DFT results

NiAs-type BaO (P63/mmc)
functional: r²SCAN
C33: 171.8 GPa
C44: 24.10 GPa
νH: 0.324
vL (polycrystal): 4.303 km s⁻¹
transverse sound velocity vt of the polycrystalline aggregate: 2.195 km s⁻¹
Debye temperature from elastic constants: 267.4 K
experiment: BaO (rock salt, Fm-3m): Poisson's ratio 0.287 (296 K, adiabatic, Hill average of single-crystal constants, ultrasonic pulse), longitudinal speed of sound 4.489 km/s (280 K, adiabatic, Hill average of single-crystal constants, ultrasonic pulse), transverse speed of sound 2.43 km/s (polycrystal), Debye temperature 297 K (296 K, from elastic constants, Hill average of single-crystal constants)

P2Se3 (P-3m1)
functional: rVV10
C33: 51.96 GPa
C44: 9.32 GPa
νH: 0.283

zirconium chromium nitride Zr₂CrN (P3̄m1, #164)
functional: r²SCAN
C33: 188.0 GPa
C44: 69.43 GPa
max. Γ phonon freq. (computed cell): 486.3 cm-1
maximum site-projected spin moment: 3.345 μB
νH: 0.196
vL (polycrystal): 5.830 km s⁻¹

intermetallic Ta₃WMo₂ (P4/mmm, #123)
functional: GGA-PBEsol
C33: 397.7 GPa
C44: 67.53 GPa
isotropically averaged Drude plasma energy: 7.850 eV
ħω_p,ab: 8.083 eV
ωp ∥ c: 7.362 eV
bulk resistivity × MFP, directional mean: 6.992 10⁻¹⁶ Ω m²

Rb2AuI (R-3m)
functional: GAM
C33: 14.24 GPa
C44: 7.77 GPa
νH: 0.287
vL (polycrystal): 2.017 km s⁻¹
transverse sound velocity vt of the polycrystalline aggregate: 1.101 km s⁻¹
Debye temperature from elastic constants: 99.42 K

zirconium rhodium copper silicide ZrRhCuSi₂ (I4̄m2, #119)
functional: GGA-PBEsol
C33: 302.6 GPa
C44: 87.26 GPa
isotropically averaged Drude plasma energy: 3.533 eV
ħω_p,ab: 3.417 eV
ωp ∥ c: 3.754 eV
bulk resistivity × MFP, directional mean: 16.36 10⁻¹⁶ Ω m²

intermetallic Nb₇Au (P4/mmm, #123)
functional: optPBE-vdW
C33: 257.1 GPa
C44: 43.74 GPa
νH: 0.389
vL (polycrystal): 4.860 km s⁻¹
transverse sound velocity vt of the polycrystalline aggregate: 2.071 km s⁻¹
Debye temperature from elastic constants: 265.3 K

Pd5Sn (R32)
functional: HSE
C33: 270.0 GPa
C44: 33.60 GPa
νH: 0.380
vL (polycrystal): 4.419 km s⁻¹
transverse sound velocity vt of the polycrystalline aggregate: 1.947 km s⁻¹
Debye temperature from elastic constants: 261.8 K

lithium silver aluminum selenide LiAgAl₂Se₄ (I4̄, #82)
functional: DFT-LDA
C33: 64.63 GPa
C44: 24.13 GPa
νH: 0.351
vL (polycrystal): 4.170 km s⁻¹
transverse sound velocity vt of the polycrystalline aggregate: 1.997 km s⁻¹
Debye temperature from elastic constants: 235.0 K

Sc2Ag3 (I4/mmm)
functional: HSE
C33: 125.0 GPa
C44: 49.63 GPa
νH: 0.308

intermetallic LaAg₄Al₂ (I4/mmm, #139)
functional: GGA-PBEsol
C33: 192.6 GPa
C44: 30.58 GPa
νH: 0.343
vL (polycrystal): 4.283 km s⁻¹
transverse sound velocity vt of the polycrystalline aggregate: 2.095 km s⁻¹
Debye temperature from elastic constants: 263.7 K

HfTa2V3N6 (P-6m2)
functional: GGA-PBEsol
C33: 675.6 GPa
C44: 157.0 GPa
νH: 0.257
vL (polycrystal): 7.229 km s⁻¹
transverse sound velocity vt of the polycrystalline aggregate: 4.137 km s⁻¹
Debye temperature from elastic constants: 644.1 K

intermetallic Y₃AuZn₂ (P3̄m1, #164)
functional: r²SCAN
C33: 128.1 GPa
C44: 33.27 GPa
νH: 0.298
vL (polycrystal): 4.093 km s⁻¹
transverse sound velocity vt of the polycrystalline aggregate: 2.197 km s⁻¹
Debye temperature from elastic constants: 257.6 K

scandium zinc bismuth oxide ScZn₂BiO₆ (R3, #146)
functional: GGA-PBEsol
C33: 218.2 GPa
C44: 59.42 GPa
νH: 0.326
vL (polycrystal): 5.986 km s⁻¹
transverse sound velocity vt of the polycrystalline aggregate: 3.044 km s⁻¹
Debye temperature from elastic constants: 448.4 K

lutetium gold silicide LuAuSi (P6₃mc, #186)
functional: GGA-PBEsol
C33: 140.2 GPa
C44: 74.21 GPa
isotropically averaged Drude plasma energy: 1.829 eV
ħω_p,ab: 2.070 eV
ωp ∥ c: 1.208 eV
bulk resistivity × MFP, directional mean: 66.62 10⁻¹⁶ Ω m²

NiPtLa₂B₂N₂ (P4̄m2, #115)
functional: HSE
C33: 326.9 GPa
C44: 77.50 GPa
νH: 0.282
vL (polycrystal): 5.677 km s⁻¹
transverse sound velocity vt of the polycrystalline aggregate: 3.130 km s⁻¹
Debye temperature from elastic constants: 435.0 K

intermetallic Zr₂NbMo₃ (R3̄m, #166)
functional: GGA-PBEsol
C33: 275.5 GPa
C44: 54.99 GPa
isotropically averaged Drude plasma energy: 4.843 eV
ħω_p,ab: 4.999 eV
ωp ∥ c: 4.515 eV
bulk resistivity × MFP, directional mean: 11.82 10⁻¹⁶ Ω m²

cesium rubidium magnesium hydride Cs₂RbMg₃H₉ (R3̄m, #166)
functional: GGA-PBEsol
C33: 72.95 GPa
C44: 17.02 GPa
max. Γ phonon freq. (computed cell): 1277 cm-1
mixing enthalpy with respect to R3̄m CsMgH₃ and R3̄m RbMgH₃: -0.327 meV atom⁻¹
νH: 0.190
vL (polycrystal): 4.117 km s⁻¹

SrLaAg2Sb2 (P-3m1)
functional: GGA-PBEsol
C33: 56.97 GPa
C44: 31.29 GPa
νH: 0.271
vL (polycrystal): 3.712 km s⁻¹
transverse sound velocity vt of the polycrystalline aggregate: 2.082 km s⁻¹
Debye temperature from elastic constants: 230.7 K

PdAu2Zn2 (R-3m)
functional: GGA-PBEsol
C33: 187.9 GPa
C44: 48.66 GPa
νH: 0.380
vL (polycrystal): 3.868 km s⁻¹
transverse sound velocity vt of the polycrystalline aggregate: 1.702 km s⁻¹
Debye temperature from elastic constants: 231.4 K

intermetallic CaAg₂Sn₃ (P6/mmm, #191)
functional: GGA-PBEsol
C33: 125.5 GPa
C44: 5.98 GPa
νH: 0.433
vL (polycrystal): 3.178 km s⁻¹
transverse sound velocity vt of the polycrystalline aggregate: 1.089 km s⁻¹
Debye temperature from elastic constants: 125.8 K

tantalum aluminum boride Ta₃AlB₈ (P6/mmm, #191)
functional: r²SCAN
C33: 385.0 GPa
C44: 117.1 GPa
νH: 0.243
vL (polycrystal): 6.935 km s⁻¹
transverse sound velocity vt of the polycrystalline aggregate: 4.039 km s⁻¹
Debye temperature from elastic constants: 640.9 K

CsLi2AsBr6 (R-3)
functional: GGA-PBEsol
C33: 21.57 GPa
C44: 4.21 GPa
νH: 0.279
vL (polycrystal): 2.535 km s⁻¹
transverse sound velocity vt of the polycrystalline aggregate: 1.403 km s⁻¹
Debye temperature from elastic constants: 145.1 K

AgCu2AsTe4 (I-42m)
functional: GGA-PBEsol
C33: 68.54 GPa
C44: 23.46 GPa
νH: 0.359
vL (polycrystal): 3.579 km s⁻¹
transverse sound velocity vt of the polycrystalline aggregate: 1.679 km s⁻¹
Debye temperature from elastic constants: 187.1 K

yttrium zinc telluride Y₂Zn₂Te (P6̄m2, #187)
functional: GGA-PBEsol
C33: 87.90 GPa
C44: 51.28 GPa
isotropically averaged Drude plasma energy: 2.652 eV
ħω_p,ab: 2.908 eV
bulk resistivity × MFP, directional mean: 27.98 10⁻¹⁶ Ω m²
ab-plane ρ × λ: 24.64 10⁻¹⁶ Ω m²

eta-Ti₃N₂
functional: GGA-PBEsol
C33: 462.9 GPa
C44: 7.98 GPa
νH: 0.389

tantalum cobalt phosphide TaCo₂P₂ (P3̄m1, #164)
functional: GGA-PBEsol
C33: 355.1 GPa
C44: 121.2 GPa
νH: 0.309
vL (polycrystal): 6.250 km s⁻¹
transverse sound velocity vt of the polycrystalline aggregate: 3.283 km s⁻¹
Debye temperature from elastic constants: 467.0 K

GaSiCN (P3m1, #156)
functional: r²SCAN
C33: 513.3 GPa
C44: 122.3 GPa
νH: 0.208
empirically estimated Vickers hardness: 23.00 GPa
vL (polycrystal): 9.309 km s⁻¹
transverse sound velocity vt of the polycrystalline aggregate: 5.652 km s⁻¹

yttrium scandium phosphide YScP₂ (R3̄m, #166)
functional: r²SCAN
C33: 167.4 GPa
C44: 77.01 GPa
νH: 0.219
vL (polycrystal): 6.857 km s⁻¹
transverse sound velocity vt of the polycrystalline aggregate: 4.113 km s⁻¹
Debye temperature from elastic constants: 492.1 K

Rh3Ag2Sb (P-3m1)
functional: GGA-PBEsol
C33: 335.1 GPa
C44: 44.30 GPa
νH: 0.375
vL (polycrystal): 4.723 km s⁻¹
transverse sound velocity vt of the polycrystalline aggregate: 2.113 km s⁻¹
Debye temperature from elastic constants: 284.9 K

Ba3Al2Zn (P4/mmm)
functional: HSE
C33: 30.31 GPa
C44: 20.86 GPa
νH: 0.259

yttrium copper oxide Y₂CuO₂ (I4/mmm, #139)
functional: GGA-PBEsol
C33: 131.9 GPa
C44: 10.43 GPa
νH: 0.341